First-principles data

crystal & symmetry & case & theory & result \\
\hline
TiRuO3 & R-3 & neutral antisite Ti on the Ru sublattice, 40-atom supercell, referenced to the pure elements & PBEsol & defect formation energy -5.60 eV \\
Sr2GeTe4 & Ama2 & P on the Te site (site 3 of 3), on 1 of 16 sublattice sites & PBEsol & substitution energy 1.68 eV \\